Calculated properties

r²SCAN+rVV10 run on PbIn4Te7 [Pmn21] finished: G-modulus = 9 GPa, modulus of elasticity in tension = 23 GPa
r²SCAN, against HSE06's band edges run on Ag2CuPS4 [I-4, #82], Zn interstitial finished: donor CTL below the CB minimum = 1.10 eV, min(ET − EV, EC − ET) for the deepest defect level = 1.10 eV
HSE06 run on stannite Cu2BeSnS4 finished: calculated direct gap Eg^dir = 1.17 eV
r²SCAN run on (12-1) SrZr5O11 surface [P2_1/c, #14] finished: surface formation energy = 1.09 J m-2
r²SCAN run on MnP-type palladium monosilicide finished: ρ = 7.56 g/cm^3, energy relative to competing phases = 2 meV atom⁻¹, cohesive energy Ec = 4.89 eV per atom, DOS(EF) = 0.25 per eV per atom; vs measured: density 7.62 g/cm³ (MnP type, X-ray density)
r²SCAN run on Ta2TeS3 [P21/m] finished: magnetic moment = 0.00 μB per atom
r²SCAN+rVV10 run on Bi7MnSb24Se48 [Cm] (remark: the magnetic order is undecided) finished: maximum atomic magnetic moment μ_max = 4.35 μB, saturation magnetisation μ_0M_s = 0.02 T, magnitude of the spin polarization at the Fermi level = 10 %, energy advantage of parallel spin alignment over the best alternative arrangement = 0.0 meV per magnetic atom
HSE06 run on Li4HfTe4 [I-42m, #121] finished: calculated band-gap energy = 2.87 eV
r²SCAN run on MnFeGaO4 [Imma, #74], neutral O vacancy finished: change in net spin moment caused by a single vacancy = 2 μB
r²SCAN run on NaYI4 [P2/c] finished: G-modulus = 7 GPa, modulus of elasticity in tension = 18 GPa
r²SCAN+rVV10 run on Li2CaSiO4 [Pmn21], (010) surface finished: CBM depth below vacuum (semi-local functional) = 0.35 eV, E_vac − E_VBM (semilocal DFT) = 6.14 eV
r²SCAN run on (001) Sr5Si3 surface [I4/mcm, #140] finished: E_vac − EF = 3.55 eV
r²SCAN run on Mg2Sn3O8 [P6_3mc, #186] finished: hydrogenic donor binding energy = 64.9 meV, aB* of a hydrogen-like donor = 12.3 Å, static relative permittivity εr screening a point charge = 9.0
r²SCAN run on Pb5ZrTi4O15 [Cmm2] finished: G-modulus = 46 GPa, modulus of elasticity in tension = 117 GPa
HSE06 run on sodium metagallate [R-3m, #166] finished: calculated band-gap energy = 5.12 eV
the study of adsorption in HSE06+D4 (starting from r²SCAN's structures) run on Ta5Ga2Sn [Fmmm], (111) surface finished: OH adsorption energy (HSE06+D4) = -2.004 eV
r²SCAN run on TbPdGa2 [Cmcm] finished: ρ = 9.16 g/cm^3, energy relative to competing phases = -19 meV atom⁻¹, DOS(EF) = 0.40 per eV per atom
r²SCAN+U run on MnW7(P2O7)8 [P-1, #2] finished: G-modulus = 42 GPa, modulus of elasticity in tension = 102 GPa
r²SCAN run on Pd5InAs [P4/mmm], (101) surface finished: E_vac − EF = 4.45 eV
r²SCAN+rVV10 run on AgAlSiSe4 [I-4, #82] finished: ρ = 4.67 g/cm^3, energy relative to competing phases = 43 meV atom⁻¹, cohesive energy Ec = 3.80 eV per atom
PBEsol run on HfNi4Au [F-43m], (110) surface, no spin finished: E_vac − EF = 4.44 eV
r²SCAN run on La2YNi [Pnma] (remark: the magnetic order is undecided) finished: magnetic moment = 0.08 μB per atom
r²SCAN+rVV10 run on Ag2HfSe2S [Cmc21] (remark: with most of the surface rearranged) finished: degree of flatness of the equilibrium particle shape = 1.8, percentage area of the main crystallographic form in the equilibrium habit = 44 %, average surface energy of the equilibrium crystal shape = 0.379 J m-2
HSE06 run on InTeS [P21/c] finished: calculated band-gap energy = 1.11 eV